r2SCAN+rVV10 run on tetragonal SrLiP (P4/nmm) finished: net magnetic moment μ = 0.0 μ_B/atom
r²SCAN run on rhombohedral KIO3 (R3m) finished: theoretical density = 3.98 g/cm^3, formation energy with respect to competing phases = 8 meV per atom, atomisation energy per atom = 3.11 eV/atom; vs observed: KIO3 (P1): density = 3930 kg/m³ (305 K)
HSE06 run on trigonal NaGe2HO (P-3m1) finished: calculated smallest valence-to-conduction band separation at the same k-point = 1.24 eV
r²SCAN run on tetragonal IrLaGe (I41md) finished: theoretical density = 9.80 g/cm^3, formation energy with respect to competing phases = 6 meV per atom, electronic DOS g(EF) = 0.39 per eV per atom
r²SCAN run on BaMg4 (I4/mmm) finished: theoretical density = 2.42 g/cm^3, formation energy with respect to competing phases = 109 meV per atom, atomisation energy per atom = 1.75 eV/atom, electronic DOS g(EF) = 0.79 per eV per atom
HSE06 run on orthorhombic WNbK3O7 (Pnnm) finished: calculated Eg = 3.2 eV
r²SCAN run on hexagonal CsPbCO3F (P-6m2) finished: theoretical density = 5.50 g/cm^3, formation energy with respect to competing phases = -22 meV per atom, atomisation energy per atom = 4.86 eV/atom
r²SCAN run on triclinic Ti3Li5Ge2B5O20 (P1) finished: ΔHf = -2.6 eV/atom
r2SCAN+rVV10 run on tetragonal In2ZnTe4 (I-4) finished: calculated EP at the smallest direct gap = 6.66 eV, calculated absorption onset relative to the band gap = 0.08 eV
HSE06 run on Rb2Pb2O3 (R32) finished: net magnetic moment μ = 0.0 μ_B/atom
linear response in PBEsol run on C15 Laves phase Pt2Ba finished: EPC constant λ = 0.34
r2SCAN+rVV10 run on Li2B2O5 (P21212) finished: volume per atom = 8 Å³ per atom
HSE06 run on monoclinic MoHg2O4 (P2/c) finished: calculated Eg = 2.9 eV
HSE06 run on rhombohedral Pm2GeBr2 (R-3m) (remark: 4f levels left out) finished: calculated Eg = 0.4 eV
r²SCAN run on ilmenite-type TiMgO3, temperature: 300 finished: lattice thermal conductivity along the most conductive direction at 300 K (BTE, r2SCAN) = 12.27 W m-1 K-1, isotopically pure average lattice thermal conductivity at 300 K (r2SCAN, BTE) = 12.12 W m-1 K-1, Γ_4ph/Γ_total of heat-carrying phonons at 300 K (r2SCAN, BTE) = 5 %, phonon MFP at 50% of cumulative κL at 300 K from the Boltzmann transport equation with r2SCAN = 44.9 nm
r²SCAN run on monoclinic In2MgSe4 (P21/m) finished: high-frequency dielectric constant ε∞ = 6.17, lowest zone-center optical phonon frequency = 28 1/cm, highest zone-centre vibrational frequency including the LO shift = 316 1/cm